First-principles data

Q: What does r2SCAN+rVV10 give for a Si atom (bonded to 2 N and 2 C) of intact adsorbed SiMe2(NMe2)2 on clean Si$_{0.5}$Ge$_{0.5}$(100)-p(2×2) with buckled dimers (coverage 0.82 per nm²) (remark: one random arrangement of the alloy; at best metastable, as a reacted form is lower)?
A: The shortest Si–N bond is 1.72 angstrom, the max. Si-N bond distance is 1.88 angstrom, the interatomic distance between bonded Si and C atoms is 1.85 angstrom and the height above the topmost non-hydrogen atom of the adsorbate-free surface is 2.5 angstrom.

Task: estimate the r2SCAN+rVV10 result for a surface Si atom (bonded to 3 N, and to I of the adsorbate; 0.4 Å below the adsorbate-free surface's top heavy atom; one of 2 alike) beside intact adsorbed SiH2I2 on bare β-Si$_3$N$_4$ (0001) surface (coverage 0.67 per nm²) (remark: the surface is metastable, as it has a lower form; at best metastable, as a reacted form is lower).
Answer: shortest Si–N bond 1.61 angstrom, max. Si-N bond distance 1.76 angstrom and r(Si_surf–I_ads) 2.74 angstrom